wurtzite Al0.67Sc0.33N with As on 2.08% of the anion sites, stress-free, one quasi-random Al32Sc16N47As cell by r2SCAN+rVV10 => As effective coordination number 4.1, mean bond length around As 2.383 angstrom